We ran r2SCAN on CaY2Zn6 (P6/mmm) and found that its real part of the dielectric function at 633 nm is -9.3 and its imaginary dielectric function ε2(633 nm) is 8.5.
We ran r2SCAN on TaPt6Cu5 (Cmmm) and found that its cell volume per atom is 13.9 Å³ per atom.